the dissociation step *C2H5 → *CH3 + *CH2 on the (111) facet of NiSi terminated by both Ni and Si was studied in rev-vdW-DF2, where its C-C distance in the transition state (breaking bond) equals 2.14 Å, its magnitude of the transition state's imaginary frequency (rigid slab) equals 323 cm-1, its net Bader charge on the adsorbate in the transition state equals -0.78 e and its zero-point correction to the forward barrier equals -0.07 eV.

the gas-phase dissociation SnMe3(OiPr) → SnMe3 + OiPr was studied in r2SCAN-D4//ωB97X-D3(BJ) (remark: not checked against measurements), where its bond dissociation energy at 0 K equals 3.34 eV.

Within binary-encounter-Bethe (BEB) theory on Hartree-Fock orbitals with an ωB97M-V threshold, gaseous GaHEt (name: ethylhydridogallium) (remark: not checked against measurements) is found to have a total electron-impact ionization cross section at 8 eV of 0.133 Å², a total electron-impact ionization cross section at 10 eV of 0.501 Å², a total electron-impact ionization cross section at 12 eV of 1.02 Å², a total electron-impact ionization cross section at 15 eV of 1.98 Å², a total electron-impact ionization cross section at 20 eV of 4.10 Å² and a total electron-impact ionization cross section at 30 eV of 6.93 Å².

The reaction HfCp(NMe2)3 → C11H22HfN3* + H* (by C-H scission; HfCp(NMe2)3 = (cyclopentadienyl)tris(dimethylamido)hafnium) at a full inhibitor layer of N,N-dimethylaniline (bound by PhNMe2 → C8H10N* + ½ H2; 2.0 per nm²), less one molecule per cell, on clean W(110) surface (simulation cell cross-section 1.48 nm²) was studied in optB88-vdW//r2SCAN+rVV10 (remark: not checked against measurements), where its transition-state energy (relative to the separated reactants) equals -1.31 eV, its activation barrier (from the adsorbed state) equals 0.45 eV, its shift of the transition-state energy by the inhibitor (inhibited less uninhibited surface, each at its best site) equals 1.21 eV and its reaction energy (from the separated reactants to the adsorbed products) equals -2.46 eV.